* (0001) face of alpha-phase Al$_{2}$O$_{3}$, fluorinated to 15.3 bridging F per nm², surface Al atom (bonded to 2 F and 3 O, and to N of the adsorbate; 0.8 Å below the adsorbate-free surface's top heavy atom; one of 2 alike) beside reacted NH (turned into FHN (with F from the slab, on Al)), adsorbed at a surface density of 0.73 × 10¹⁴ per cm²: r²SCAN+rVV10 (remark: other products may be lower) length of the shortest aluminum–fluorine bond 1.76 Å, longest Al–F bond length 1.77 Å, length of the shortest aluminum–oxygen bond 1.91 Å, longest Al–O bond length 1.95 Å, surface–adsorbate Al–N bond length 1.89 Å